With GGA-PBEsol, we obtain for In migration by the interstitial mechanism in ZrSiO4 in I41/amd (path: the lowest for long-range travel along one line, charge +1) (remark: not checked against measurements) a lowest principal value of the elastic dipole difference, saddle point minus orientation-averaged ground state (positive = expansive) of -2.1 eV, an intermediate principal component of the activation elastic dipole, saddle point minus orientation-averaged ground state (positive if it expands the crystal) of -0.2 eV and a highest principal value of the activation elastic dipole tensor (saddle point minus orientation-averaged ground state, positive for expansion) of 1.9 eV.
With DD-r2SCAN, we obtain for Ni_i migration in cubic gallium phosphide (path: the lowest for long-range travel, charge 0) (remark: not checked against measurements) a lowest principal value of the elastic dipole difference, saddle point minus orientation-averaged ground state (positive = expansive) of -2.6 eV, an intermediate principal component of the activation elastic dipole, saddle point minus orientation-averaged ground state (positive if it expands the crystal) of -1.2 eV and a highest principal value of the activation elastic dipole tensor (saddle point minus orientation-averaged ground state, positive for expansion) of 1.8 eV.
With HSE06, we obtain for N migration by the interstitial mechanism in wurtzite BeO in P63mc (path: the lowest for long-range travel, charge -3) (remark: not checked against measurements) a lowest principal value of the elastic dipole difference, saddle point minus orientation-averaged ground state (positive = expansive) of -2.1 eV, an intermediate principal component of the activation elastic dipole, saddle point minus orientation-averaged ground state (positive if it expands the crystal) of 5.5 eV and a highest principal value of the activation elastic dipole tensor (saddle point minus orientation-averaged ground state, positive for expansion) of 12.0 eV.
With GGA-PBEsol, we obtain for Pd_i migration in quartz-type germanium dioxide (path: the lowest for long-range travel along one line, charge +2) (remark: a rival form or path lies close; not checked against measurements) a lowest principal value of the elastic dipole difference, saddle point minus orientation-averaged ground state (positive = expansive) of 0.8 eV, an intermediate principal component of the activation elastic dipole, saddle point minus orientation-averaged ground state (positive if it expands the crystal) of 1.3 eV and a highest principal value of the activation elastic dipole tensor (saddle point minus orientation-averaged ground state, positive for expansion) of 5.5 eV.